Q: What does HSE06 give for BiSbS₃ (Pnma)?
A: The theoretical minimum direct band gap is 1.78 eV.

Q: What does r2SCANh give for SrNb2O4 (Pbcm)?
A: The theoretical minimum direct band gap is 2.19 eV, the theoretical E_g (with SOC) is 1.86 eV, the density ρ is 6.02 g cm⁻³ and the energy relative to the most stable decomposition products is -34 meV atom⁻¹.

Q: What does HSEsol give for HgSrS₂ (C2/m)?
A: The theoretical minimum direct band gap is 3.41 eV and the density ρ is 5.36 g cm⁻³.

Experiment gives Y2Se3 (Fddd) a density of 5.13 g/cm³.
Q: What does HSE06 give for Y₂Se₃ (Ia3̄)?
A: The theoretical minimum direct band gap is 2.66 eV, the density ρ is 4.75 g cm⁻³ and the energy relative to the most stable decomposition products is 16 meV atom⁻¹.

Q: What does HSE06 give for YP₅ (P2₁/m)?
A: The theoretical minimum direct band gap is 1.37 eV and the theoretical E_g (with SOC) is 0.70 eV.

Task: estimate the HSEsol result for CuMg2GaS4 (I-42m).
Answer: theoretical minimum direct band gap 2.97 eV, density ρ 3.17 g cm⁻³ and energy relative to the most stable decomposition products 50 meV atom⁻¹

Experimentally, SnZnO3 (R3c) has a band gap of 3.4 eV.
Q: What does HSE06 give for LiNbO3-type SnZnO₃?
A: The theoretical minimum direct band gap is 3.15 eV and the theoretical E_g (with SOC) is 3.14 eV.

Task: estimate the HSE06 result for La₂Ca₂O₅ (Cmce).
Answer: theoretical minimum direct band gap 4.98 eV, theoretical E_g (with SOC) 4.95 eV, density ρ 5.48 g cm⁻³ and energy relative to the most stable decomposition products 159 meV atom⁻¹

In the lab, GaP0.5As0.5 (alloy, F-43m) shows a smallest direct gap of 2.04 eV (polycrystal, 1e+17 carriers per cm³, 300 K, electroreflectance).
Task: estimate the HSE06 result for CuPt-ordered Ga2AsP (R3m).
Answer: theoretical minimum direct band gap 1.86 eV

Q: What does HSE06 give for Nd₂CaTe₄ (I4̄2d) (remark: 4f levels left out)?
A: The theoretical minimum direct band gap is 1.73 eV and the theoretical E_g (with SOC) is 1.43 eV.

Task: estimate the r2SCAN result for V₉Te₈ (P1).
Answer: theoretical minimum direct band gap 0.21 eV

Q: What does HSE06 give for CaTe₃O₈ (C2/c)?
A: The theoretical minimum direct band gap is 3.72 eV.